Formula, Symmetry, Functional, Result
ordered Ga0.75Al0.25Sb0.25As0.75, Amm2, GGA-PBEsol, shear sound speed (polycrystalline) 2.769 km s⁻¹; θD from the mean sound velocity 316.7 K
NiBiIn4, P4/mmm, BEEF-vdW, formation enthalpy 0.00 eV per atom